Calculated properties

low-cristobalite SiO2(101) (single-silanol coverage: 4.9 nm⁻²), band of the bend of OH bonded to Si (mixed with the motion of the slab's own bonds; Si-O stretch of OH bonded to Si; the lower in wavenumber of 2 such; 2 modes per cell) at the reacting site before the step O-HfCl3* + HCOOH → O-HfCl2(O2CH)* + HCl (earlier: HfCl4 binds at O-H and loses Cl as HCl), 1.6 nm² per periodic cell
functional: r²SCAN+rVV10
remark: such values missed their lab check in r2SCAN+rVV10; less sure, as it couples to atoms that were held
harmonic wavenumber (intensity-weighted mean): 863 cm-1

amorphous InGaZnO4 with 6.9 OH per nm², band of the bend of OH bonded to Ga (mixed with the bend of OH bonded to two Zn; the higher in wavenumber of 2 such; one mode per cell) at the reacting site before the step O-H* + O-AlMe2* → (O)2AlMe* + CH4 (earlier: AlMe3 monomer binds at O-H and loses Me as CH4), 1.2 nm² cell
functional: r²SCAN+rVV10
remark: such values missed their lab check in r2SCAN+rVV10; one small patch, and a learned potential made the glass; noisy force constants
harmonic wavenumber: 934 cm-1
harmonic wavenumber with D in place of H: 690 cm-1

clean (0001) surface of ruthenium, band of the symmetric Si-C stretch of CH3 bonded to Ru and Si (one mode per cell) at the reacting site before the step SiMe3* → SiMe2* + Me* (earlier: SiMe3(NMe2) dissociates at its bond to NMe2), 1.0 nm² per periodic cell
functional: rev-vdW-DF2
remark: such values missed their lab check in r2SCAN+rVV10
harmonic wavenumber: 556 cm-1

hydroxyl-covered monoclinic HfO2(001) with 7.6 bridged OH groups per nm², band of the antisymmetric Hf-O stretch of OH bonded to two Hf (mixed with the bend of OH bonded to two Hf; symmetric Hf-O stretch of OH bonded to two Hf; 3 modes per cell) at the reacting site before the step O-H* + MoO2Cl2 → O-MoO2Cl* + HCl, 1.1 nm² per periodic cell
functional: rev-vdW-DF2
remark: such values missed their lab check in r2SCAN+rVV10; less sure, as it couples to atoms that were held
harmonic wavenumber (intensity-weighted mean): 503 cm-1

clean (110) surface of molybdenum, band of the bend of CH bonded to two C and two Mo (mixed with the C-C stretch of CH bonded to two C and two Mo; the 3rd highest in wavenumber of 7 such; 2 modes per cell) at the reacting site before the step C5H5* + H* → CpH (earlier: CpH dissociates at a bond to H), 1.1 nm² per periodic cell
functional: r²SCAN+rVV10
remark: such values missed their lab check in r2SCAN+rVV10
harmonic wavenumber (intensity-weighted mean): 1231 cm-1
harmonic wavenumber with D in place of H: 1070 cm-1

zinc-blende InP [F-43m], Be on In's site next to P on In's site, charge -1, Cs symmetry, local vibrational mode: the 2nd highest of 13 found about its light atoms
functional: r2SCAN
remark: further local modes may be missing; the cell may be too small
harmonic wavenumber: 458 cm-1
harmonic wavenumber (64-site cell, one k-point): 467 cm-1

otherwise hydrogen-saturated 2×1 silicon (001) surface, band of the Ge-H stretch of GeH bonded to three Si (one mode per cell) at the reacting site before the step Br* + H* → HBr(g) (at neighbouring atoms of two dimers in one row (Ge-Br and Ge-H)), 2.4 nm² per periodic cell
functional: rev-vdW-DF2
harmonic wavenumber: 2000 cm-1

C-type Y2O3, defect pair of substitutional Ge on the Y site and interstitial O (Ge_{Y}–O_{i}), charge +1, C1 symmetry, local vibrational mode: the only one found about its light atoms, mainly a stretch of O-O
functional: PBEsol at r²SCAN's lattice
remark: its lab check passed, but had no case like this
harmonic wavenumber: 883 cm-1

GaN, defect pair of substitutional B on the Ga site and a Ga vacancy defect (BGa–VGa), charge 0, C1 symmetry, local vibrational mode: the 2nd highest of 6
functional: r2SCAN
remark: the ground state's spin is unsure; may lie within the host's longitudinal optical band
harmonic wavenumber: 761 cm-1
harmonic wavenumber (¹⁰B in place of ¹¹B at the defect's B): 776 cm-1

GaAs, defect pair of substitutional B on the Ga site and an As vacancy defect (BGa–VAs), charge +1, Cs symmetry, local vibrational mode: the highest of 3
functional: PBEsol at r²SCAN's lattice
harmonic wavenumber (64-site cell, one k-point): 628 cm-1

β-Si3N4(10-10) with 4.5 NH2 and 4.5 NH per nm², band of the scissor of NH2 bonded to Si (the lower in wavenumber of 2 such; one mode per cell) at the reacting site after the step N-H* + Hf(NMe2)4 → N-Hf(NMe2)3* + HNMe2, 1.3 nm² cell
functional: PBEsol
remark: such values missed their lab check in r2SCAN+rVV10; the product may have lower forms
harmonic wavenumber: 1492 cm-1

hydroxylated hexagonal La2O3(0001) surface with 10.0 OH/nm², band of the bend of OH bonded to three La (mixed with the bend of OH bonded to two La; the 2nd highest in wavenumber of 3 such; 2 modes per cell) at the reacting site before the step O-H* + MoO2Cl2 → O-MoO2Cl* + HCl, 1.2 nm² per periodic cell
functional: PBEsol
remark: such values missed their lab check in r2SCAN+rVV10; one of several forms of this termination
harmonic wavenumber (intensity-weighted mean): 766 cm-1

alpha-quartz GeO2, defect pair of substitutional N on the O site and substitutional N on the O site (NO–NO), charge +1, C1 symmetry, local vibrational mode: the highest of 5, mainly a stretch of N-N
functional: HSE06 at r²SCAN's lattice
remark: its lab check passed, but had no case like this
harmonic wavenumber: 1219 cm-1

ZrSiO4 [I4_1/amd], defect pair of substitutional Al on the Si site and interstitial H (Al_{Si}–H_{i}), charge 0, C1 symmetry, local vibrational mode: the 3rd highest of 4, a bend or wag of H across its bond to O, in a phonon gap
functional: HSE06 at r²SCAN's lattice
remark: its lab check passed, but had no case like this
harmonic wavenumber: 784 cm-1

bare Ir(111), band of the twist of CH2 bonded to C and Ir (mixed with the bend of CH bonded to two C, Ir and Pt; one mode per cell) at the reacting site after the step Pt(MeCp)Me3 → C9H15Pt* + H* (Pt(MeCp)Me3 dissociates at a C-H bond of the ring's methyl), 1.0 nm² cell
functional: PBEsol
remark: such values missed their lab check in r2SCAN+rVV10; the product may have lower forms
harmonic wavenumber: 979 cm-1

Ge(100)-(2×1) surface made up of H–Ge–Ge–SH dimers with all SH groups on one side of the row, band of the Ge-S stretch of S bonded to Ge and Mo (one mode per cell) at the reacting site after the step S-H* + MoO2Cl2 → S-MoO2Cl* + HCl, 1.3 nm² per periodic cell
functional: rev-vdW-DF2
remark: the product may have lower forms
harmonic wavenumber: 306 cm-1